{"formula": "adatom-bearing Rh(111)", "case": "added Rh atom (originally bonded to 3 Rh) carrying 3 HCOO, in-plane supercell area: 1.55 nm2", "xc": "r2SCAN+rVV10", "remark": "a state may be metastable; r2SCAN+rVV10's magnetism here may be an artefact", "Bader charge of the Rh atom [e]": 0.63, "total Bader charge of the ligands [e]": -1.78, "outward displacement of the Rh atom [angstrom]": 0.22, "shortest surface bond of the Rh atom [angstrom]": 2.52, "no. of Rh-surface bonds left": 3}
{"formula": "baddeleyite-type HfO₂", "case": "Rh substituting for Hf", "xc": "DFT (r2SCAN)", "remark": "this charge state isn't settled", "Bader charge on Rh for defect charge state q = +3 [e]": 1.87}
{"formula": "CuAu-I AlGaAs₂", "case": "Rh substituting for Ga, ordered alloy", "xc": "DFT (r2SCAN)", "remark": "this charge state isn't settled", "Bader charge on Rh for defect charge state q = 0 [e]": -0.02, "Bader charge on Rh for defect charge state q = -1 [e]": 0.00}